Simulation summary

SrTiO3 (perovskite), (111)-oriented film under +1% biaxial strain, space group P1, pseudocubic axes with a ≤ b ≤ c by PBEsol (remark: not checked against measurements; functionals disagree on how polar it is; the cell is polar, so this may be a frozen ferroelectric's response; omits the quantum motion that keeps real SrTiO3 non-polar) → ionic contribution to the polarization based on formal charges 17.3 μC/cm2
perovskite cell of 8 BaTiO3 units with 1 of its titanium atoms replaced by hafnium, fully relaxed, R3m, pseudocubic setting, a ≤ b ≤ c by PBEsol (remark: not checked against measurements; the cell is polar, so this may be a frozen ferroelectric's response; includes local shifts around the defects) → ionic contribution to the polarization based on formal charges 20.9 μC/cm2
layered perovskite Sr3Ti2O7 (Ruddlesden-Popper type) with Zr occupying 1 of the Ti sites in every 2 formula units, stress-free, space group C2, the ideal Ruddlesden-Popper cell's axes a ≤ b by r2SCAN+rVV10 (remark: not checked against measurements; the cell is polar, so this may be a frozen ferroelectric's response; includes local shifts around the defects) → ionic contribution to the polarization based on formal charges 1.4 μC/cm2
anatase polymorph of TiO2 with 1 O-site vacancy and substitution of 2 Ti by Y per 12 formula units, stress-free P1 structure, lowest-energy arrangement identified, parent anatase axes, a ≤ b by r2SCAN+rVV10 (remark: not checked against measurements; the cell is polar, so this may be a frozen ferroelectric's response; includes local shifts around the defects) → ionic contribution to the polarization based on formal charges 1.5 μC/cm2
Ca3Ti2O7 member of the Ruddlesden-Popper homologous series, (001) film at -2% biaxial strain, space group Cmc21, the ideal Ruddlesden-Popper cell's axes a ≤ b by r2SCAN+rVV10 (remark: not checked against measurements; the cell is polar, so this may be a frozen ferroelectric's response) → ionic contribution to the polarization based on formal charges 5.2 μC/cm2
perovskite cell of 8 SrTiO3 units with 5 of its titanium atoms replaced by zirconium, one SQS supercell relaxed to zero stress, P1 symmetry, pseudocubic a ≤ b ≤ c by r2SCAN+rVV10 (remark: not checked against measurements; the cell is polar, so this may be a frozen ferroelectric's response; omits the quantum motion that keeps real SrTiO3 non-polar; includes local shifts around the defects) → ionic contribution to the polarization based on formal charges 8.6 μC/cm2
perovskite (CaTiO3)_8 containing 1 Ti-site Nb and 1 O-site N, lowest-energy configuration found, zero stress, space group P1, pseudocubic axes with a ≤ b ≤ c by PBEsol (remark: not checked against measurements; functionals disagree on how polar it is; the cell is polar, so this may be a frozen ferroelectric's response; includes local shifts around the defects) → ionic contribution to the polarization based on formal charges 12.5 μC/cm2
anatase TiO2 co-doped with 1 Sc on Ti and 1 Cl on O sites per 8 formula units, stress-free P1 structure, lowest-energy arrangement identified, parent anatase axes, a ≤ b by PBEsol (remark: not checked against measurements; functionals give different space groups; the cell is polar, so this may be a frozen ferroelectric's response; includes local shifts around the defects) → ionic contribution to the polarization based on formal charges 9.1 μC/cm2
perovskite cell of 4 SrTiO3 units with 3 of its strontium atoms replaced by barium, lowest arrangement found, (001) film clamped to the lattice of SrVO3, space group P4mm, pseudocubic axes a ≤ b by PBEsol (remark: not checked against measurements; functionals give different forms of the perovskite cell; for one orientation of the dopants; the cell is polar, so this may be a frozen ferroelectric's response; omits the quantum motion that keeps real SrTiO3 non-polar; includes local shifts around the defects) → ionic contribution to the polarization based on formal charges 42.0 μC/cm2
La-substituted rutile TiO2 (12-f.u. supercell, 2 La_Ti, 1 oxygen vacancy), lowest-energy configuration in the search, zero-stress geometry, symmetry P1, a ≤ b along the parent rutile axes by r2SCAN+rVV10 (remark: not checked against measurements; the rutile cell is probably only metastable; the rutile cell is partly reconstructed; the rutile cell can't hold a distortion that may lower it; an anion lies between two sites, so this means little; the cell is polar, so this may be a frozen ferroelectric's response; undoped rutile TiO2 comes out much too soft; includes local shifts around the defects) → ionic contribution to the polarization based on formal charges 35.3 μC/cm2
a (100) superlattice of rutile TiO2 and ZrO2, 3 and 3 cation planes in turn, stress-free, space group P2, the ideal rutile cell's axes by LDA (remark: not checked against measurements; the cell is polar, so this may be a frozen ferroelectric's response; undoped rutile TiO2 comes out much too soft) → ionic contribution to the polarization based on formal charges 20.2 μC/cm2
perovskite SrTiO3 with 1 Zr for Ti in 4 formula units, (001) film at -2% biaxial strain, space group P4, pseudocubic axes a ≤ b by PBEsol (remark: not checked against measurements; for one orientation of the dopants; the cell is polar, so this may be a frozen ferroelectric's response; omits the quantum motion that keeps real SrTiO3 non-polar; includes local shifts around the defects) → ionic contribution to the polarization based on formal charges 12.3 μC/cm2